Computed values

Crystal; Space group; Case; Method; Remark; Result
β-Ga2O3; C2/m; S on O's site next to a vacancy of Ga, charge 0, spin 1/2, on the Ga site with 4 O at a mean 1.84 Å and the O site with 3 Ga at a mean 1.87 Å, about C1 symmetry, nucleus: O with 3 Ga at 1.92 to 1.98 Å, 2.4 Å from the atom with the most spin; r2SCAN on HSE06 geometries; a lower, rearranged state exists; Voronoi spin population of the atom 0.220 electrons
luzonite Ga0.75Al0.25As; P-43m, No. 215; Se replacing As, an ordered alloy, with the pure elements as reservoirs; rev-vdW-DF2 with HSE06 band edges; not checked against measurements; "defect formation energy at mid-gap -0.12 eV; equilibrium charge state for a mid-gap Fermi level 1 e"
clean Au(111) slab; -; etch step CH3F(g) → CH3 (on 1 Au) + F (on 2 Au) (CH3F breaking its C-F bond), 1.16 nm² cell; transition-state theory on r2SCAN+rVV10; "not checked against measurements; a structure isn't fully relaxed"; "log10(rate/s⁻¹) per free site, from the gas at 1 Torr and 25 °C -27.0; log10(rate/s⁻¹) per free site, from the gas at 1 Torr and 250 °C -13.8; log10(rate/s⁻¹) per free site, from the gas at 1 Torr and 600 °C -6.5; log10(k/s⁻¹) from the adsorbed state at 25 °C -21.7; log10(k/s⁻¹) from the adsorbed state at 250 °C -7.1; log10(k/s⁻¹) from the adsorbed state at 600 °C 0.7"
solid Fe(C18H26Si) (C18H26Si has SMILES CC1(C)C=C[C-]([Si](C)(C)[C-]2C=CC(C)(C)C=C2)C=C1); -; molecular crystal, space group P21/c, 4 formula units per primitive cell; r2SCAN+rVV10//rev-vdW-DF2; the same calculation in rev-vdW-DF2 missed its lab check on differences between like compounds; "energy of sublimation in the static-lattice approximation 109.3 kJ mol⁻¹; ΔH_sub(298 K) estimated as ΔE_static − 2RT 104.4 kJ mol⁻¹"
bare Ir(111) slab; -; "surface Ir atom (bonded to 9 Ir, and to C of the adsorbate; 0.1 Å above the adsorbate-free surface's top heavy atom; one of 3 alike) beside intact adsorbed dicobalt hexacarbonyl tert-butylacetylene, coverage 0.63 per nm²"; RPBE ΔSCF on r2SCAN+rVV10 geometries; "its lab check passed, but had no case like this; partly dissociated, with a bond stretched by over 18%; at best metastable, as a reacted form is lower"; "binding energy of the Ir 4f7/2 photoemission line (zero at the Fermi level, calibrated using one measured line) 60.74 eV; XPS chemical shift of Ir 4f7/2 from the substrate component -0.06 eV"
TiSi2; Cmcm; Co on Ti's site; RPBE on r2SCAN geometries; not checked against measurements; defect formation energy of dissolved Co, chemical potentials fixed by bulk Co and bulk Ti 2.21 eV
GaP; F-43m, No. 216; Zn interstitial at the P-core 30° Shockley partial dislocation, Burgers vector 1/6⟨112⟩, line along ⟨110⟩, glide plane (111), core structure: glide set, with its core atoms paired along the line, one defect per 15.4 Å of line; r²SCAN; -; "shortest interatomic distance to Zn at the core in charge state 0 2.22 angstrom; Loewdin partial charge of the zinc atom at the dislocation core, for overall defect charge 0 1.25 e; distance from the dislocation core center to the most stable site, q = 0 0.8 angstrom; ΔV/V (Voronoi) of its most favorable site in the clean core (q = 0) 2.0 %"
wurtzite ZnO(10-10) fluorinated to 11.9 F/nm²; -; "C atom (in C5HF6O2; bonded to H and 2 C) of reacted hexafluoroacetylacetone (enol) (split into C5HF6O2 (on Zn) and H (on O)), coverage 0.75 per nm²"; r2SCAN+rVV10; "the surface is metastable, as it has a lower form; other products may be lower"; "C-H bond distance 1.08 angstrom; d_min(C–C) 1.39 angstrom; largest bonded C–C distance 1.40 angstrom; perpendicular height above the outermost heavy atom of the adsorbate-free substrate 1.3 angstrom"